Simulation summary

According to DFT (PBE), ordered In₀.₂₅Al₀.₅Ga₀.₂₅P [Cm, no. 8] (remark: doubtful) has a mean electronic dielectric constant ε∞ of 9.328 and an isotropically averaged refractive index n(λ → ∞) of 3.054.

At the DFT (PBEsol) level, ordered K₀.₅Na₀.₅SbO₃ [R3, no. 146] shows a mean electronic dielectric constant ε∞ of 3.243, an isotropically averaged refractive index n(λ → ∞) of 1.801 and a linear birefringence (e-ray index minus o-ray index) of -0.210.

According to PBE+D3(BJ), ordered AuBr₀.₇₅Cl₀.₂₅ [Imm2, no. 44] has a mean electronic dielectric constant ε∞ of 5.633 and an isotropically averaged refractive index n(λ → ∞) of 2.373.

According to DFT (PBEsol), Li₃Sb [Immm, no. 71] (remark: doubtful) has a mean electronic dielectric constant ε∞ of 10.05 and an isotropically averaged refractive index n(λ → ∞) of 3.171.